Simulation summary

Rb2CuTaSe4 [Fddd] was studied in r2SCAN, where its density ρ equals 4.82 g/cm^3, its ΔE vs. competing phases equals 8 meV atom⁻¹ and its cohesive energy E_c equals 4.06 eV atom⁻¹. Within r2SCAN, Ba2BiOsO6 [R-3] is found to have a density ρ of 8.31 g/cm^3, a ΔE vs. competing phases of -10 meV atom⁻¹ and a cohesive energy E_c of 5.20 eV atom⁻¹. Within r2SCAN+U, FeVMoO7 [P21/c] is found to have a density ρ of 2.73 g/cm^3 and a ΔE vs. competing phases of 42 meV atom⁻¹. Sc2CF2 [P63mc] was studied in r2SCAN+rVV10, where its density ρ equals 3.69 g/cm^3, its ΔE vs. competing phases equals 12 meV atom⁻¹ and its cohesive energy E_c equals 6.30 eV atom⁻¹. YPdAs [P63mc] was studied in r2SCAN, where its density ρ equals 7.51 g/cm^3, its cohesive energy E_c equals 4.99 eV atom⁻¹ and its density of states at the Fermi energy equals 0.12 per eV per atom. Measurements on BaThO3 (Pm-3m) find a density of 7.63 g/cm³ (cubic perovskite, theoretical density). cubic perovskite BaThO3 was studied in r2SCAN, where its density ρ equals 7.24 g/cm^3, its ΔE vs. competing phases equals 110 meV atom⁻¹ and its cohesive energy E_c equals 6.83 eV atom⁻¹. KMgScSe3 [R3m] was studied in r2SCAN+rVV10, where its density ρ equals 3.69 g/cm^3, its ΔE vs. competing phases equals 28 meV atom⁻¹ and its cohesive energy E_c equals 4.23 eV atom⁻¹. LiFe2O3 [P2] was studied in r2SCAN+U+rVV10, where its density ρ equals 4.87 g/cm^3 and its ΔE vs. competing phases equals 59 meV atom⁻¹.